At the crystal optics for second-harmonic generation (r2SCAN's bands, shifted to HSE06's gap) level, MoSnO4 (space group P213, no. 198) (wavelength: 800) shows a birefringence Δn at 800 nm of 0.000.